Computed values

Q: What does DFT-r2SCAN give for a single O atom inserted into amorphous W2N (in one cell, at the most stable site, with nearby atoms W 1.99, W 2.05, W 2.25, N 2.27 Å away) (remark: a learned potential made the glass)?
A: The Bader charge on O is -1.17 e, the estimated oxygen partial volume v_O is 5.8 Å3 and the greatest distance moved by a host atom (one of the nitrogen atoms) is 0.39 Å.

Q: What does r²SCAN+rVV10 give for a freestanding HfO2 membrane with (010) faces and 2 cation layers, derived from the centrosymmetric Pbcn polymorph (indexing cell: 4.9 × 5.7 × 5.2 Å, adsorbates: none) (remark: not checked against measurements)?
A: The tensile surface stress along the 4.90 Å in-plane lattice vector (compression negative) is 1.10 N/m, the diagonal component of the surface stress tensor perpendicular to the 4.90 Å lattice vector (tension taken as positive) is 3.25 N/m and the magnitude of the surface shear stress along the 4.90 Å cell edge is 5.32 N/m.

Q: What does DFT-r2SCAN give for an O atom (bonded to 1 In and 2 Ga; 3.51 Å from the defect) at interstitial H (charge +1; as a hydroxyl; nearest metals Ga at 2.4 Å, Zn at 2.6 Å, Ga at 3.2 Å, In at 3.2 Å and Ga at 3.4 Å) in low-density a-InGaZnO4 (ρ = 4.75 g/cm³) (remark: such values missed their lab check; a learned potential made the glass; includes a lasting rearrangement of the glass)?
A: The ¹⁷O C_Q is 4.87 MHz and the asymmetry parameter of the nuclear quadrupole interaction is 0.42.

Q: What does DFT (LDA) give for scandium-doped HfO2 in the polar Pca2_1 phase, Sc on 12.5% of cation sites with compensating V_O on 3.12% of O sites ((001) film, -2% epitaxial strain, one Hf28Sc4O62 SQS supercell) (remark: not checked against measurements)?
A: The lattice constant a is 5.051 Å, the unit-cell edge b is 4.887 Å and the c lattice parameter is 5.079 Å.

Task: estimate the harmonic transition-state theory on rev-vdW-DF2 result for the reaction CF3C(O)CC(O)CF(O)O* → CF3C(O)CC(O)CFO* + O* on Cu(111) (remark: this method missed its lab check on barriers).
Answer: log10 of the forward rate constant in s⁻¹ at 200 °C 9.4, log10 of the forward rate constant in s⁻¹ at 300 °C 10.1, log10 of the forward rate constant in s⁻¹ at 400 °C 10.6 and log10 kb (s⁻¹ per site, unit coverages) at 300 °C 6.8

Task: estimate the RPBE//r²SCAN+rVV10 result for the reaction C2H5O* + H2 → EtOH + H* at a full inhibitor layer of ethanol (bound by EtOH → C2H5O* + ½ H2; 6.7 per nm²) on clean TiN(100) (supercell area of 1.78 nm²) (remark: r2SCAN+rVV10 missed its lab check on layers' densities and losses).
Answer: ΔE‡ (from the adsorbed state) 0.45 eV, ΔETS (vs. separated reactants) 0.93 eV, E(adsorbed products) − E(separated reactants) 0.85 eV, reaction energy from the separated reactants to the separated products 1.00 eV and by-product desorption energy 0.15 eV

Task: estimate the DFT-HSE06 result for the B_Si–Sn_Si complex in low quartz (SiO2) (charge 0, spin 1/2, about C1 symmetry, nucleus: Si with 4 O at 1.60 to 1.65 Å, 3.11 Å from the atom with the most spin) (remark: the isotropic part lacks core polarization).
Answer: eigenvalue of A(²⁹Si) closest to zero 15.0 MHz, ²⁹Si A-tensor principal component of second-largest magnitude 16.3 MHz and ²⁹Si HF tensor principal value Aii (largest in magnitude) 17.2 MHz

Task: estimate the RPBE//rev-vdW-DF2 result for NH3/Al3Sc(111), Al/Sc-terminated surface (A = 1.16 nm²) (remark: not checked against measurements; at best metastable in rev-vdW-DF2; a forced packing, past saturation).
Answer: coverage-averaged adsorption energy at 6.0/nm², per adsorbate, negative when stable -0.05 eV

Q: What does r²SCAN+rVV10//rev-vdW-DF2 give for the decomposition of adsorbed Ir(cyclo[C(CHCH3)CHCHCHCH])(1,3-cyclohexadiene) to adsorbed Ir(1,3-cyclohexadiene) and adsorbed cyclo[C(CHCH3)CHCHCHCH] on the (111) surface of iridium (chd: 1,3-cyclohexadiene) (remark: this method puts whole depositions too far uphill)?
A: The reaction energy for separately adsorbed reactants and products is -0.48 eV.

Task: estimate the DFT-r2SCAN result for the Σ59 (553)[1-10] symmetric tilt grain boundary in rock-salt HfN (remark: a lower structure may exist; may depend on the cell's size).
Answer: distance from the centre of the largest interstitial void to the nearest atomic nucleus 2.22 Å

Q: What does r²SCAN+rVV10 give for an orthorhombic (Pca2_1) Hf0.5Zr0.5O2(001) ferroelectric capacitor with W(110) electrodes at zero bias (8 cation planes thick, ordered alloy, bcc W strained to fit the film, abrupt single-domain model, polarization counted from cubic fluorite, with 1 O removed for each outermost cation at its top interface, polarized away from the top interface) (remark: the same calculation in HSE06 missed its lab check)?
A: The n-type Schottky barrier with polarisation pointing away from the interface is 1.52 eV, the n-type Schottky barrier with polarisation pointing towards the interface is 1.93 eV, the EF − EV at the interface that the polarisation points away from is 3.11 eV and the hole Schottky barrier height with polarization pointing toward the interface is 2.70 eV.

Task: estimate the ωB97M-V//ωB97X-D3(BJ) result for the gas-phase dissociative electron attachment e⁻ + AlH(tBu) → AlH⁻ + tBu (remark: not checked against measurements).
Answer: thermodynamic energy threshold E_thr at 0 K 1.22 eV

Task: estimate the PBEsol ΔSCF on r²SCAN+rVV10 geometries result for a surface Si atom (bonded to 3 Si, and to Cl of the adsorbate; 3.1 Å below the adsorbate-free surface's top heavy atom) beside reacted ClF3 (split into Cl (on Si) and 3 × F (on Si)) on chlorine-passivated Si(100)-2×1 surface with a single Cl on every dimer atom (coverage = 0.85/nm2) (remark: other products may be lower).
Answer: binding energy Eb of the silicon 2p3/2 level with respect to the vacuum level of the surface without adsorbates (calibrated to one measured line) 105.73 eV and Si 2p3/2 binding energy shift relative to the substrate peak 0.72 eV

Task: estimate the DFT (LDA) result for an antiparallel-stacked SnSe2 bilayer in the AbC AcB configuration (P = 1 GPa along the layer normal, ABC notation starting at the bottom, uppercase for anion sites) (remark: not checked against measurements).
Answer: VBM relative to the vacuum level above -5.988 eV and conduction band edge with respect to the vacuum level above the slab -5.486 eV

Q: What does r²SCAN ΔSCF on r²SCAN+rVV10 geometries give for a surface Al atom (bonded to 3 O, and to C of the adsorbate; 0.7 Å above the adsorbate-free surface's top heavy atom) beside reacted SiMe3(OH) (split into C2H7OSi (on Al and O) and CH3 (on Al)) on clean α-Al2O3(0001) surface (coverage = 0.73/nm2) (remark: its lab check passed, but had no case like this; its calibration, in a metal, may not carry over; other products may be lower)?
A: The binding energy Eb of the aluminum 2p3/2 level with respect to the vacuum level of the surface without adsorbates (calibrated to one measured line) is 78.00 eV.

Q: What does r²SCAN+rVV10 give for the reaction Hf(NMe2)4 → C8H23HfN4* + H* (by C-H scission; Hf(NMe2)4 = tetrakis(dimethylamido)hafnium) at a full inhibitor layer of C6H6 (bound by C6H6 → C6H5* + ½ H2; 2.7 per nm²) on pristine W(110) (supercell area of 1.48 nm²) (remark: not checked against measurements)?
A: The ΔETS (vs. separated reactants) is 0.68 eV, the ΔE‡ (from the adsorbed state) is 1.64 eV and the ETS(inhibited) − ETS(uninhibited), each at its best site is 4.30 eV.

Q: What does r²SCAN+rVV10 give for a Cl atom (bonded to Si of the surface) of reacted Cl2 (split into Cl (on Ge) and Cl (on Si)) on Si0.5Ge0.5(100)-(2×1), with one H on each dimer atom (coverage 0.82 per nm²) (remark: one random arrangement of the alloy; other products may be lower)?
A: The bond length between adsorbate Cl and surface Si is 2.08 Å and the z coordinate relative to the highest non-hydrogen atom of the slab without adsorbate is 1.5 Å.

Task: estimate the DFT-HSE06 result for Sc-doped tetragonal (P42/nmc) Hf0.5Zr0.5O2 with Sc on 12.5% of cation sites and compensating vacancies on 3.12% of O sites (relaxed lattice parameters and positions (zero stress), one Hf14Zr14Sc4O62 SQS, no configurational averaging) (remark: not checked against measurements).
Answer: mean optical dielectric constant 4.52

Q: What does ωB97M-V/SMD//B3LYP-D4 with no outer waters give for the reaction [NbOF(OH)3(H2O)]⁻ + HF ⇌ [NbOF2(OH)2(H2O)]⁻ + H2O in aqueous solution (remark: not checked against measurements, and ωB97M-V/SMD's mean absolute error on binding constants is 8.1 log units)?
A: The base-10 logarithm of the equilibrium constant at 25 °C is 10.1 and the standard Gibbs energy of reaction (ΔrG°) at 25 °C is -57.7 kJ mol⁻¹.

Q: What does transition-state theory on r²SCAN+rVV10 (no better than guessing on published processes) give for the initial uptake of MoCl5 after the inhibitor pyridine (100 Pa; a full layer wherever it stays) on bare Mo(110) vs. amorphous Si3N4, NH2 and NH densities 4.3 and 4.3 nm⁻² (under 10 Pa of precursor) (remark: this method missed its lab check on sticking probabilities; first steps on ideal surfaces, not a film's selectivity; one patch of a glass that a learned potential made; the slab has a lower form; this approach missed its lab check on selectivity; uptake on Mo(110) may be too high; uptake on Si3N4 may be too high)?
A: The log10[uptake rate on Mo(110) / uptake rate on Si3N4] at 250 °C is 0.0 and the log10[uptake rate on Mo(110) / uptake rate on Si3N4] at 400 °C is 0.1.

Q: What does rev-vdW-DF2 give for Ru(cyclo[C(CHCH3)CHCHCHCH])(EtCp) adsorbed on Ru/Si-terminated CsCl-type RuSi(110)?
A: The q_ads (Bader) is -0.45 e, the adsorption-induced work function change at a coverage of one adsorbate per 1.7 nm² is -1.01 eV and the highest harmonic wavenumber of the adsorbate is 3149 cm^-1.

Q: What does rev-vdW-DF2 give for an R-type BN bilayer whose stacking order changes from Ab Bc to Ab Ca as one layer slides over the other (P = 4 GPa along the layer normal, ABC notation starting at the bottom, uppercase for anion sites) (remark: not checked against measurements)?
A: The lattice constant (fixed at the monolayer value) is 2.509 Å, the change in the potential step ΔV = V(vacuum above) − V(vacuum below) is -487.3 mV, the switchable vertical polarization in 2D (half the absolute difference in areal dipole density between the two states) is 2.157 pC/m, the monolayer (1L) 2D stiffness C11 is 290.0 N/m and the monolayer (1L) 2D stiffness C12 is 63.8 N/m.

Q: What does DFT-HSE06 give for Ni on Ga's site in beta-Ga2O3 (C2/m) (charge 0, spin 1/2, on the Ga site with 6 O at a mean 2.00 Å, about C1 symmetry, nucleus: Ga with 4 O at 1.81 to 1.87 Å, 3.37 Å from the atom with the most spin) (remark: the isotropic part lacks core polarization)?
A: The ⁶⁹Ga A-tensor eigenvalue of least magnitude is 6.89 MHz, the middle principal value of A(⁶⁹Ga) by magnitude is 8.01 MHz and the largest-magnitude principal value of the ⁶⁹Ga hyperfine tensor is 12.9 MHz.

Task: estimate the HSE06-D3(BJ)//r²SCAN+rVV10 result for the reaction Ti* + 4 F* + 2 Hhfac(g) → Ti vacancy + TiF2(hfac)2(g) + 2 HF(g) at a top Ti atom (originally bonded to 4 O and 2 F) on fluorinated anatase TiO2(101), with 10.3 F per nm² (1.16 nm² cell) (remark: r2SCAN+rVV10 missed its lab check on which materials etch).
Answer: overall reaction energy per atom removed 3.68 eV